{"formula": "SiMe3(NMe2) adsorbed on aminated monoclinic HfO2(001), with 3.8 bridging NH2 and 3.8 bridging OH per nm²", "case": "not dissociated, surface concentration 0.95E14 cm-2", "xc": "r²SCAN+rVV10", "remark": "the surface is metastable, as it has a lower form", "deformation energy of the surface [eV]": 0.01, "deformation energy of the adsorbate [eV]": 0.02, "interaction energy of the deformed adsorbate and surface [eV]": -0.74, "nonlocal dispersion term of the adsorption energy [eV]": -0.45}